Computed values

When γ-indium monoselenide (-2.4% isotropic strain within the (101̄0) plane) is calculated with MACE-MPA-0+D3(BJ) (machine-learned potential), the volume is 29 Å³ per atom.
When the tin bismuth sulfide SnBiS (C2/m, No. 12) (3 GPa) is calculated with vdW-DF-cx, the volume is 28 Å³ per atom.
When C₆H₄BClF₃PO₂ (C2/c, No. 15) is calculated with r2SCAN+D3(BJ), the mean electron mass is 5.81 electron masses.
When the lanthanum chromium hydride LaCrH₆ (R3̄m, No. 166) is calculated with r2SCAN, the calculated band gap is 1.8 eV.
When the Co-Ga compound Co₂Ga₃ (P3̄m1, No. 164) is calculated with HSE06, the calculated band gap is 0.0 eV.
We ran RPA@r2SCAN on WC-type NbN (P-6m2) (at 1.5 GPa) and found that its enthalpy relative to the P63/mmc structure is -213.4 meV/atom.
We ran M11-L on the yttrium rhodium aluminum germanide YRh₂AlGe (P4/nmm, No. 129) and found that its calculated band gap is 0.0 eV.
We ran LAK on rocksalt cobalt monoxide (-0.8% isotropic strain within the (110) plane) (remark: not the ground state) and found that its net moment is 1.5 μB per atom.
We ran PET-OMAD-S (machine-learned potential) on the aluminum zinc tin nitride Al₂ZnSnN₄ (Pm, No. 6) and found that its shear modulus (Hill average) is 83.88 GPa, its Young's modulus (Hill average) is 215.6 GPa, its Poisson's ratio (Hill average) is 0.285, its longitudinal speed of sound in a polycrystal is 7.385 km/s, its transverse speed of sound in a polycrystal is 4.046 km/s and its elastic Debye temperature is 588.1 K.
When the Ca-Pb-Sn compound CaPbSn₄ (Immm, No. 71) is calculated with vdW-DF2 (remark: doubtful: it includes the strain energy of another functional's geometry), the energy of formation is 0.0 eV per atom.
We ran HSE06 on silver thioarsenate (Pmn2₁, No. 31) ([100], [010] shear strain component = +2.25%) and found that its calculated band gap is 1.7 eV.
We ran LDA on the hafnium palladium arsenide Hf₂PdAs₄ (P4̄m2, No. 115) ([110], [001] shear strain component = +1.5%) and found that its density of states within about 0.2 eV of the Fermi level is 0.351 states/eV per atom.